Calculated properties

compound & space group & system & functional & result \\
\hline
Bi$_2$Sb$_2$STe$_5$ & - & neutral antimony antisite on the tellurium site (Sb$_{\mathrm{Te}}$) (site 1 of 5) in a sheet, 20 atoms per supercell & r2SCAN meta-GGA & out-of-plane distance between the outermost atoms 7.456 Å; mean outward NN displacement Δr around the defect -0.159 Å; maximum change in position of a host atom 0.514 Å \\
ordered SnTe$_{0.25}$S$_{1.75}$ & - & neutral sulfur vacancy (V$_{\mathrm{S}}$) (site 3 of 3) in a sheet, 36 atoms per supercell & r2SCAN meta-GGA & out-of-plane distance between the outermost atoms 3.503 Å; mean outward NN displacement Δr around the defect 0.324 Å; maximum change in position of a host atom 0.324 Å \\
Pt4S3Se5 & - & N substituting for Se (site 4 of 5) in a sheet, 6.67% N & r2SCAN meta-GGA & out-of-plane distance between the outermost atoms 2.902 Å; average bond length at the dopant site (3 nearest neighbors) 2.093 Å; relative change in area per atom -1.367 % \\
lizardite-1T (Mg$_3$H$_4$Si$_2$O$_9$) & - & two-dimensional structure, thickness of 2 layers & HSE06+D3 & out-of-plane distance between the outermost atoms 12.68 Å; average layer spacing d$_{avg}$ 7.421 Å \\
ordered Zr$_{0.5}$Ti$_{0.5}$I$_2$ & - & neutral iodine vacancy (V$_{\mathrm{I}}$) (site 2 of 4) in a sheet, 36 atoms per supercell & r2SCAN meta-GGA & out-of-plane distance between the outermost atoms 4.370 Å; mean outward NN displacement Δr around the defect -0.054 Å; maximum change in position of a host atom 0.169 Å \\
ZrTeS$_4$ & - & neutral zirconium antisite on the tellurium site (Zr$_{\mathrm{Te}}$) in a sheet, 36 atoms per supercell & r2SCAN meta-GGA & out-of-plane distance between the outermost atoms 2.942 Å; mean outward NN displacement Δr around the defect -0.063 Å; maximum change in position of a host atom 0.076 Å \\
C$_2$N$_2$H$_5$Cl & Cmc2$_1$ & two-dimensional structure, thickness of 3 layers & HSE06+D3 & out-of-plane distance between the outermost atoms 13.21 Å; average layer spacing d$_{avg}$ 5.192 Å \\
ZrSe2I2 & - & Hf substituting for Zr in a sheet, 16.7% Hf & HSE06 hybrid DFT & out-of-plane distance between the outermost atoms 4.268 Å; average bond length at the dopant site (8 nearest neighbors) 2.861 Å \\
SnTiO$_3$ & - & neutral titanium vacancy (V$_{\mathrm{Ti}}$) in a sheet, 30 atoms per supercell & DFT (PBEsol) & out-of-plane distance between the outermost atoms 4.275 Å; mean outward NN displacement Δr around the defect 0.182 Å; maximum change in position of a host atom 1.341 Å \\
Ga3TeSeS & - & Al substituting for Ga (next to 1 Ga, 1 S and 2 Te) in a sheet, 5.56% Al & HSE06 hybrid DFT & out-of-plane distance between the outermost atoms 4.980 Å; average bond length at the dopant site (4 nearest neighbors) 2.494 Å; relative change in area per atom 0.078 % \\
TiSn$_2$S$_6$ & - & substitutional vanadium impurity at the tin site in a sheet, dopant: V, 12.5% & r2SCAN meta-GGA & out-of-plane distance between the outermost atoms 2.881 Å; average bond length at the dopant site (6 nearest neighbors) 2.411 Å; relative change in area per atom -1.466 % \\
germanium monotelluride & - & neutral tellurium vacancy (V$_{\mathrm{Te}}$) in a sheet, 36 atoms per supercell & r2SCAN meta-GGA & out-of-plane distance between the outermost atoms 4.894 Å; mean outward NN displacement Δr around the defect 0.051 Å; maximum change in position of a host atom 0.142 Å \\